Computed values

Task: estimate the SOGGA11 result for a substitutional Al impurity at the Pt site (7-fold site) in Nb₄Pt₅Sn₅ in P1 (site fraction 1/10) (remark: doubtful: it includes the strain energy of another functional's geometry).
Answer: substitution energy E_sub 3.59 eV

Q: What does DFT-PBEsol give for a substitutional Zn impurity at the In site (site 1 of 5) in Cu₁₁In₉ in P2/m (site fraction 1/18)?
A: The substitution energy E_sub is -0.27 eV.

Q: What does DFT (LDA) give for a substitutional Sb impurity at the In site (next to 2 P and 2 Te) in AgIn₃P₂Te₂ in P4̄m2 (site fraction 1/12) (remark: doubtful: it includes the strain energy of another functional's geometry)?
A: The substitution energy E_sub is 1.80 eV.

Task: estimate the DFT-r2SCAN result for a substitutional Ir impurity at the Pt site in PtNiAl₃ in P3m1 (site fraction 1/6).
Answer: substitution energy E_sub 0.35 eV

Q: What does DFT-r2SCAN give for a substitutional In impurity at the Nb site (site 1 of 2) in monoclinic Nb₆C₅ (site fraction 1/18)?
A: The substitution energy E_sub is 4.52 eV.

Q: What does r²SCAN+SOC give for Sn substituting for Ga (site 1 of 3) in In3Ga3P5As in Pm (1 in 6) (remark: doubtful)?
A: The substitution energy E_sub is 1.46 eV.

Task: estimate the DFT-r2SCAN result for Ag substituting for Mg in MgY2Te4 in I41/amd (1 in 4).
Answer: substitution energy E_sub 2.41 eV

Q: What does optB88-vdW give for Se substituting for S (site 2 of 3) in Ta2PdS6 in C2/m (1 in 18) (remark: doubtful: it includes the strain energy of another functional's geometry)?
A: The substitution energy E_sub is 0.65 eV.

Task: estimate the DFT-HSE06 result for Lu substituting for Sc in Sc2HfRh9 in P4/mmm (1 in 8).
Answer: substitution energy E_sub 0.40 eV

Task: estimate the DFT-r2SCAN result for a substitutional Mo impurity at the As site in NaMgAsO₄ in I4̄ (site fraction 1/5).
Answer: substitution energy E_sub -0.70 eV

Task: estimate the DFT-PBEsol result for a substitutional Hg impurity at the Ga site (next to 2 Al and 3 Ga) in LaGa₆Al in P4/mmm (site fraction 1/24).
Answer: substitution energy E_sub 0.16 eV

Q: What does SevenNet-l3i5 (machine-learned potential) give for a substitutional Cr impurity at the Mn site in BaMnNiP₂ in I4̄m2 (site fraction 1/5)?
A: The substitution energy E_sub is 0.28 eV.

Task: estimate the r²SCAN+rVV10 result for Ta substituting for Hf in HfPt3Pd4 in C2/m (1 in 4) (remark: doubtful: it includes the strain energy of another functional's geometry).
Answer: substitution energy E_sub 1.22 eV

Task: estimate the AM05 result for a substitutional As impurity at the P site (site 5 of 5) in Ba₂P₇Br in P2₁/m (site fraction 1/28) (remark: doubtful: it includes the strain energy of another functional's geometry).
Answer: substitution energy E_sub 0.23 eV

Q: What does MACE-MPA-0 (machine-learned potential) give for Gd substituting for Bi in Bi2O2Te in I4/mmm (1 in 10)?
A: The substitution energy E_sub is -4.94 eV.

Q: What does r²SCAN+rVV10 give for Rh substituting for Ge in Ni2GeO4 in Fd-3m (1 in 4)?
A: The substitution energy E_sub is 4.87 eV.